HSE06 gives a (110) slab of Tl2Pb2Se3 in C2/m (12.4 Å film) an ionization energy of 4.81 eV.
HSE06 predicts that a two-dimensional crystal of germanium monoxide (GeO) in Pmn2_1 (4 layers) has an ionization energy of 5.32 eV.
r2SCAN gives a (010) slab of boron oxide-II (9.2 Å film) an ionization energy of 8.29 eV.
PBEsol predicts that a (100) slab of HgZn2Te3 in I-4m2 (6.6 Å film) has an ionization energy of 5.02 eV.